First-principles data

BC8 Si by DFT (PBE) -> density 2.515 g/cm³, mean distance to the nearest neighbour 2.337 Å, lattice constant a 6.670 Å, shortest distance from Si to another atom 2.337 Å [measured: density = 2.559 g/cm³ (Si-III (gamma), cubic, metastable, after pressure release), a = 6.62 Å (Si (III), bcc, metastable at atmospheric pressure, recovered after decompression)]
YbZrS2F2 (space group P4mm) by DFT (PBEsol) -> density 7.107 g/cm³, mean distance to the nearest neighbour 2.420 Å, lattice constant a 3.604 Å, lattice constant c 6.591 Å, mean distance from the Yb site to its 9 nearest neighbours 2.581 Å
rutile VO2 (space group #136) by DFT (PBE) -> density 4.619 g/cm³, mean distance to the nearest neighbour 1.922 Å, lattice constant a 4.584 Å, lattice constant c 2.838 Å, shortest distance from V to another atom 1.922 Å [measured: density = 4.65 g/cm³ (tetragonal, theoretical density), a = 4.55, c = 2.86 Å (R)]
PdNbGe (space group #129) by DFT (PBEsol) -> density 9.218 g/cm³, mean distance to the nearest neighbour 2.583 Å, lattice constant a 3.806 Å, lattice constant c 6.765 Å, mean distance from the Nb site to its 12 nearest neighbours 2.795 Å
FeCo (space group #166), at 7.5 GPa by DFT (PBE) -> density 8.735 g/cm³, mean distance to the nearest neighbour 2.484 Å, shortest distance from Co to another atom 2.484 Å [measured: FeCo (phase not stated) at ambient pressure: density = 8.3 g/cm³ (Permendur, nominal 50% Co)]
Au2Na (space group #227), -1.5% biaxial strain in the (001) plane by DFT (PBE) -> density 11.20 g/cm³, mean distance to the nearest neighbour 2.928 Å, shortest distance from Na to its first shell of neighbours 3.253 Å, longest distance from Na to its first shell of neighbours 3.425 Å, strain normal to the (001) plane 1.840 %
LiAsF6 (space group #148) by DFT (r2SCAN) (remark: doubtful: the pseudopotential, basis or grid may have caused an error) -> density 3.617 g/cm³
TiO2 (space group #62) by DFT (PBE) -> density 2.591 g/cm³, mean distance to the nearest neighbour 1.843 Å, lattice constant a 5.986 Å, lattice constant b 3.775 Å, lattice constant c 9.060 Å, shortest distance from Ti to another atom 1.787 Å [measured: TiO2 (rutile, P42/mnm): density = 4.24 g/cm³ (specific gravity)]